We ran DFT-PBEsol on ordered Si0.5Ge2.5N4 (Pm) and found that its calculated band gap is 2.51 eV.

When YPt2Ga2 (I4/mmm) (-1.5% biaxial strain in the (110) plane) is calculated with DFT-PBE, the strain normal to the (110) plane is 3.136 %.